{"compound": "Mo₄S₇Se", "space_group": "Cm", "method": "MACE-MPA-0+D3(BJ) (machine-learned potential)", "bulk modulus B [GPa]": 82}
{"compound": "Al₇CuCo₄Rh₂", "space_group": "Amm2", "method": "MACE-MPA-0 (machine-learned potential)", "bulk modulus B [GPa]": 183}
{"compound": "InCuC₂O₆", "space_group": "R3̄", "method": "PBEsol", "bulk modulus B [GPa]": 97}
{"compound": "GaAlAg₂Te₄", "space_group": "I4̄", "method": "PET-OMAD-S+D3(BJ) (machine-learned potential)", "bulk modulus B [GPa]": 53}